First-principles data

AuPt2Sr6(11-20) slab [P-31m], film 11.1 angstroms in thickness by SOGGA (remark: doubtful) -> electronic density of states near the Fermi level (within about 0.2 eV) 0.558 states/eV per atom